Simulation summary

Compound & Symmetry & Functional & Remark & Maximum zone-center phonon frequency (no LO-TO splitting) [cm⁻¹] \\
\hline
Ir3Co13 & Cmm2 & MACE-MPA-0 (machine-learned potential) & without LO-TO splitting & 243 \\